{"formula": "NbAl", "sg": "P63/mmc, #194", "xc": "MS-B86bl", "average volume per atom [Å³/atom]": 17.3}